DFT results

According to r2SCAN+U+rVV10 shifted to the HSE06 gap, CsKMn2Cl6 [C2/c] has a refractive index n (λ → ∞) of 1.61, an electronic part of the relative permittivity (εel) of 2.61, a n at 589 nm of 1.64, a zero-frequency electronic birefringence Δn(0) of 0.019, a birefringence value (Δn) at λ = 589 nm of 0.019 and an Abbe number of 42.
According to DFT-r2SCAN, Y₂PtCuAl₄ [Amm2, No. 38] has a bulk modulus of 99 GPa.
At the r2SCAN+rVV10 level, Sr₂Bi₃ [Immm, No. 71] shows an average QTAIM charge of Sr of 1.38 e and an average QTAIM charge of Bi of -0.92 e.
According to DFT-r2SCAN, TaNi₂Au [I4̄m2, No. 119] has a magnetic moment on the tantalum atom of 0.10 Bohr magnetons.
At the r2SCAN+rVV10 level, CsTmSiS₄ [P2₁2₁2₁, No. 19] shows an effective mass of holes in the b direction of 1.1 mₑ and an a-axis hole mass mh,a of 2.6 mₑ.
At the r2SCAN+rVV10 level, CsNa2P [Pmmn] shows an energy separation between the two highest valence bands of 0.04 eV.
At the DFT-r2SCAN level, Sb-121 Moessbauer spectrometry of byströmite (MgSb₂O₆) shows a Sb isomer shift δ (vs. InSb) of 8.45 mm/s, a nuclear quadrupole coupling constant of antimony of 1.92 mm/s, a main component Vzz of the EFG tensor at Sb of -4.38 ×10²¹ V/m² and an EFG asymmetry parameter η at the Sb site of 0.19.
At the r2SCAN+U shifted to the HSE06 gap level, Zn₃Fe₈GaO₁₆ [Pm, No. 6] shows a theoretical absorption onset relative to the band gap of 0.58 eV, a direct optical absorption onset E_onset at 10 μm⁻¹ of 3.34 eV, an α_dir(589 nm) of 0.46 per μm and an ideal solar cell efficiency for a 0.5 μm thick absorber with direct absorption only of 8.9 %.
According to DFT-r2SCAN, Tb₂Ru₃Ge₅ [Ibam, No. 72] has an elastic stiffness constant C44 of 92.2 GPa, an elastic stiffness constant C55 of 60.4 GPa and an elastic stiffness constant C66 of 73.5 GPa.
At the r2SCAN + SOC level, Cs₃KMg₂Cl₈ [P3̄m1, No. 164] shows a r2SCAN band gap with spin-orbit coupling of 5.76 eV.
At the DFT-r2SCAN level, ZrCoNiGa [F-43m] shows an interband ε2 at 0.5 eV of 8.6, an interband ε2 at 0.75 eV of 11, an interband ε2 at 1 eV of 14, an interband ε2 at 1.25 eV of 14, an interband ε2 at 1.5 eV of 16 and an interband ε2 at 2 eV of 33.
At the r2SCAN+rVV10 level, C20H17N3O3 [P1] shows an average volume of carbon atoms by Bader partitioning of 10.4 Å3, an average volume of hydrogen atoms by Bader partitioning of 5.9 Å3, an average volume of oxygen atoms by Bader partitioning of 17.2 Å3 and an average volume of nitrogen atoms by Bader partitioning of 10.0 Å3.
According to DFT-r2SCAN, La₂ZrIr₃Ge₄ [P4̄m2, No. 115] has an Ir 5d PDOS per atom integrated over occupied states of 8.1, a centroid of the occupied Ir 5d PDOS (EF = 0) of -2.79 eV, a Ge 4s PDOS per atom integrated over occupied states of 1.4, a centroid of the occupied Ge 4s PDOS (EF = 0) of -9.05 eV, a Ge 4p PDOS per atom integrated over occupied states of 2.8 and a centroid of the occupied Ge 4p PDOS (EF = 0) of -3.36 eV.
According to DFT-r2SCAN, Nb5Al3B [P63/mcm] has a niobium 4d density of states at the Fermi energy per eV per niobium atom of 0.53, an aluminum 3p density of states at the Fermi energy per eV per aluminum atom of 0.20 and a boron 2p density of states at the Fermi energy per eV per boron atom of 0.13.
According to DFT-r2SCAN, CsOsF₆ [R3̄m, No. 166] has an atomic volume of 18.6 A^3/atom.
According to DFT-r2SCAN, SnSiF₆ [Fm3̄m, No. 225] has an energy separation between the two highest valence bands of 1.73 eV.
According to DFT-r2SCAN, PdGe2 [Cmce] has an interband ε2 at 3 eV of 18 and an interband ε2 at 5 eV of 8.7.
At the DFT-r2SCAN level, Ti2ZnSn [I4/mmm] shows a N(EF) with SOC of 0.69 per eV per atom.
At the DFT-r2SCAN level, Fe₁₁Ge₅ [P4/mmm, No. 123] (remark: metallic, and in good metals electrons carry most of the heat) shows a K/G of 3.75, a longitudinal elastic wave velocity (vl) of 5.05 km s⁻¹, a transverse sound velocity of 2.24 km s⁻¹, an average speed of sound of 2.53 km s⁻¹, a TD of 324 K and a minimum lattice thermal conductivity of 0.98 W m⁻¹ K⁻¹.
At the DFT-r2SCAN level, Sr₂Cu₄SnSb₃ [P4̄m2, No. 115] shows an average volume of strontium atoms by Bader partitioning of 19.4 Å3, an average volume of copper atoms by Bader partitioning of 16.9 Å3, an average volume of tin atoms by Bader partitioning of 26.1 Å3 and an average volume of antimony atoms by Bader partitioning of 30.0 Å3.
According to DFT-r2SCAN, Mg₂NiRuAs₂ [Ibam, No. 72] has a Fermi-level density of states of 0.52 per eV per atom.
At the DFT-r2SCAN level, La₃Pt₂Ga₉ [Immm, No. 71] shows a real part of the dielectric function at 633 nm of 1.5 and an imaginary permittivity ε″ at 633 nm of 26.
At the DFT-r2SCAN level, Nb₂Ni₂Pd [P4/mbm, No. 127] shows an elastic stiffness constant C11 of 330 GPa, an elastic stiffness constant C12 of 135 GPa, an elastic stiffness constant C13 of 185 GPa, an elastic stiffness constant C33 of 273 GPa, an elastic stiffness constant C44 of 79.2 GPa and an elastic stiffness constant C66 of 110 GPa.
At the DFT-HSE06 level, Li₂PbCuF₈ [Cmmm, No. 65] shows a largest sphere-integrated Cu moment magnitude of 0.81 Bohr magnetons.
According to r2SCAN+rVV10, AgPbMgCl5 [C2/c] has a first-neighbor distance r(Mg–Cl) of 2.40 Å, a first-neighbor distance r(Ag–Cl) of 2.59 Å and a first-neighbor distance r(Pb–Cl) of 2.86 Å.
At the DFT-r2SCAN level, Ni₁₄GaSn [P4/mmm, No. 123] shows a Ni 3d PDOS per atom integrated over occupied states of 8.8, a centroid of the occupied Ni 3d PDOS (EF = 0) of -2.22 eV, a Ga 4s PDOS per atom integrated over occupied states of 1.3, a centroid of the occupied Ga 4s PDOS (EF = 0) of -7.56 eV, a Ga 4p PDOS per atom integrated over occupied states of 2.6 and a centroid of the occupied Ga 4p PDOS (EF = 0) of -4.33 eV.
At the DFT-r2SCAN level, La2MgAl2 [Cmmm] shows an average volume of lanthanum atoms by Bader partitioning of 27.6 Å3, an average volume of magnesium atoms by Bader partitioning of 26.1 Å3 and an average volume of aluminum atoms by Bader partitioning of 28.8 Å3.
At the DFT-r2SCAN level, Ag₂Au₅Al₃ [C2/c, No. 15] shows an average volume of silver atoms by Bader partitioning of 16.9 Å3, an average volume of gold atoms by Bader partitioning of 22.5 Å3 and an average volume of aluminum atoms by Bader partitioning of 7.3 Å3.
According to r2SCAN+rVV10 shifted to the HSE06 gap, C9H20O4S2 [P-1] has a refractive index n (λ → ∞) of 1.62, an electronic part of the relative permittivity (εel) of 2.61, a n at 589 nm of 1.63, a zero-frequency electronic birefringence Δn(0) of 0.024, a birefringence value (Δn) at λ = 589 nm of 0.026 and an Abbe number of 68.
According to r2SCAN+rVV10, CsRb3H4 [I4/mmm] has an electron DOS effective mass of 0.79 mₑ, an effective density of states in the conduction band at 300 K of 1.8e+19 cm⁻³, an energy of the next conduction band above the lowest one of 0.28 eV, an effective hole mass of 0.97 mₑ, a hole density-of-states effective mass of 1.5 mₑ and an effective density of states for holes at T = 300 K of 4.4e+19 cm⁻³.
According to DFT-r2SCAN, MgHf₂In [P4/mmm, No. 123] has an elastic stiffness constant C11 of 141 GPa, an elastic stiffness constant C12 of 67.3 GPa, an elastic stiffness constant C13 of 71.1 GPa, an elastic stiffness constant C33 of 125 GPa, an elastic stiffness constant C44 of 80.2 GPa and an elastic stiffness constant C66 of 36.7 GPa.
According to DFT-r2SCAN, Ca₂Cu₃Ga [P6₃/mmc, No. 194] has a Cu 3d PDOS per atom integrated over occupied states of 9.8, a centroid of the occupied Cu 3d PDOS (EF = 0) of -2.96 eV, a Ga 4s PDOS per atom integrated over occupied states of 1.5, a centroid of the occupied Ga 4s PDOS (EF = 0) of -6.26 eV, a Ga 4p PDOS per atom integrated over occupied states of 3.4 and a centroid of the occupied Ga 4p PDOS (EF = 0) of -2.15 eV.